1. InAs (indium monoarsenide) (F-43m), N_As at the (111) intrinsic stacking fault, charge state 0: r²SCAN (VASP) (remark: not checked against measurements) segregation energy at the site closest to the fault plane (negative = bound) 0.003 eV, segregation energy at the lowest-energy site near the fault (negative = bound) -0.001 eV, change in the fault energy per 1% of sites (of the As sites, estimated for a dilute random solution) -0.6 mJ/m²
2. transfer of one hydrogen atom from adsorbed CH3CH to the Mo/N-terminated β-Mo2N(001) surface to leave adsorbed CH2CH: r²SCAN+rVV10//rev-vdW-DF2 (remark: not checked against measurements) Δ_rE for separately adsorbed species -0.23 eV
3. the reaction CH3CH2CH* → CH3CH2C* + H* on Ru(0001): r²SCAN+rVV10//rev-vdW-DF2 (remark: the same calculation in rev-vdW-DF2 missed its lab check) E_TS − E_IS, with the adsorbed reactant as initial state 0.01 eV
4. O_i near the a-HfO2/a-InGaZnO4 interface, 0.5 Å into the amorphous HfO2 from interface 1, bonded to 1 Hf + 1 O + 1 Zn at charge 0, bonded to 1 Hf + 1 In + 1 Zn at charge -2, Fermi level at the VBM of amorphous InGaZnO4, against O2 molecules: HSE06 (remark: one site in one model; not checked against measurements) E^f (q = 0) 0.47 eV
5. electron-impact cracking of SnH3I gas to SnH3⁺ + I + 2e⁻: r²SCAN-D4//ωB97X-D3(BJ) (remark: not checked against measurements) thermochemical threshold at 0 K 10.46 eV
6. NH occupying one S site in an unsupported 1T-phase SnS2 monolayer: dielectric-dependent range-separated hybrid r²SCAN stable charge state at midgap Fermi level 0.00 e, only stable charge state 0.00 e
7. freestanding (001)-oriented brookite (Pbca) TiO2 film 2 cation layers thick, pristine surface, indexed using lattice parameters 9.2, 5.4 and 5.1 Å: LDA on r²SCAN+rVV10 geometries (remark: not checked against measurements; the film left that phase as it relaxed, and what it became depends on the search; these methods wrongly put other TiO2 phases below rutile) relative energy with respect to the bulk rutile phase (P42/mnm) 680.6 meV per cation
8. gaseous ZrF4(thf), name: tetrafluoro(tetrahydrofuran)zirconium: ωB97M-V//ωB97X-D3(BJ) (remark: not checked against measurements; the ion is at best metastable; a dipole-bound anion wouldn't show in this basis) electron affinity (adiabatic) -0.14 eV